- LaCrCoSi2(1 0 3) (P4/nmm, tetragonal): DFT (r2SCAN) work function 3.67 eV
- LiFe4N4 (I4/m), (310) surface: DFT (r2SCAN) work function 4.76 eV